Computed values

optB88-vdW//rev-vdW-DF2 predicts that CHCF2* on Ir(100) (remark: the same calculation in rev-vdW-DF2 missed its lab check) has a formation energy referenced to gas-phase CH4, HF and H2 of 2.49 eV.

HISS gives an interstitial H defect in the near-interface region of a SiO2/4H-SiC(11-20) stack (4.3 Å into the amorphous SiO2 from interface 1, bonded to 1 O at charge +1, bonded to 1 Si at charge -1, Fermi level at the VBM of 4H-SiC, against H2 molecules) (remark: one site in one model; not converged with the cell's size; not checked against measurements) a formation energy (q = +1) of -1.31 eV.